formula, space group, method, result, measured
Cd1 S1, P3_221, mTASK, calculated E_gap 2.5 eV, "Cd1 S1 (phase not stated): band gap 2.43 eV (298 K, direct, bulk value)"
Al5 Cu1 Ru4, P4/mmm, DFT (PBEsol), lowest optical-branch frequency at the BZ center (negative for an imaginary mode) 82.80 cm-1; e-ph resistivity at room temperature (I ∥ ab) 9.686 μΩ-cm; e-ph resistivity at room temperature (I ∥ c) 22.11 μΩ-cm; λ_e-ph 0.335; electronic mean free path ℓ at room temperature 8.557 nm, -